Computed values

Task: estimate the MACE-MPA-0 (machine-learned potential) result for NiAgCu3Al2 in Cm (remark: doubtful: the cell and its end members may not have kept one structure).
Answer: energy of mixing from Ag2Cu3Al2 and Ni2Cu3Al2 in the C2/m structure 19.52 meV/atom